DFT results

We ran r²SCAN+rVV10 on the reaction Mo(C6H6)2 → C12H11Mo* + H* (by C-H scission) on bare (0001) face of ruthenium (1.01 nm² supercell) (remark: crowded by its periodic images) and found that its C–H separation at the saddle point for the bond that breaks is 1.44 Å, its lower bound on the imaginary frequency of the transition state is 748 cm⁻¹ and its ZPE(TS) − ZPE(separated reactants) is -0.31 eV.